formula & method & result \\
\hline
Cu/Fe & DFT-r2SCAN & γ_int 0.772 J m-2; interfacial work of separation 3.32 J m-2 \\
junction between In0.4375Al0.3125Ga0.25As and Al0.125Ga0.875As0.1875Sb0.8125, pseudomorphic on In0.375Al0.625As(001) & HSE06+SOC & conduction band offset of the second layer with respect to the first layer 0.523 eV; valence band offset of the first layer with respect to the second layer -0.878 eV; calculated Eg(first layer) 1.18 eV; calculated Eg(second layer) 0.821 eV \\